Simulation summary

Q: What does vdW-DF2 give for LiAg3H4F8 (R-3m)?
A: The energy of mixing from AgHF2 and LiHF2 in the R-3m structure is 16.28 meV/atom.